Computed values

Within r²SCAN, SmAcBe2O5 (C2) is found to have an ε∞ of 4.15, a lowest zone-centre optical mode frequency of 22 cm^-1, a frequency of the highest optical mode at the Γ point (LO–TO splitting included) of 974 cm^-1 and an average frequency ω_avg of the polar lattice vibrations of 23 cm^-1. tetragonal ordered Mg0.5Zn0.5P2 (P4_1) was studied in HSEsol, where its ε∞ equals 7.62, its lowest zone-centre optical mode frequency equals 53 cm^-1 and its frequency of the highest optical mode at the Γ point (LO–TO splitting included) equals 494 cm^-1.